Simulation summary

[DD-PBE0 on HSE06 geometries] C (Fd-3m), Na on C's site, charge 0, spin 3/2, about Td symmetry (remark: such values missed their lab check; not corrected for spin contamination; values under 150 MHz may be the supercell's): axial ZFS DSS from the spin-spin interaction alone = 0.00 MHz, magnitude of the spin-spin contribution to the fine-structure parameter E = 0.00 MHz
[DD-PBE0 on HSE06 geometries] rutile tin(IV) oxide (P42/mnm), cadmium on the tin site (Cd_Sn), charge 0, spin 1, about D2h symmetry (remark: such values missed their lab check; not corrected for spin contamination; values under 150 MHz may be the supercell's): axial ZFS DSS from the spin-spin interaction alone = -954 MHz, magnitude of the spin-spin contribution to the fine-structure parameter E = 8 MHz
[DD-PBE0 on HSE06 geometries] β-Ga2O3 (C2/m), Li on Ga's site next to N on O's site, charge +1, spin 1, on the Ga site with 4 O at a mean 1.84 Å and the O site with 3 Ga at a mean 1.91 Å, about C1 symmetry (remark: such values missed their lab check; not corrected for spin contamination): axial ZFS DSS from the spin-spin interaction alone = 40423 MHz, magnitude of the spin-spin contribution to the fine-structure parameter E = 165 MHz
[HSE06] 4H-carborundum, complex formed by magnesium on the silicon site and vanadium on the silicon site, 4H polytype, charge +1, spin 1, on the hexagonal site of Si and the quasi-cubic site of Si, about Cs symmetry (remark: such values missed their lab check; not corrected for spin contamination): axial ZFS DSS from the spin-spin interaction alone = 1483 MHz, magnitude of the spin-spin contribution to the fine-structure parameter E = 233 MHz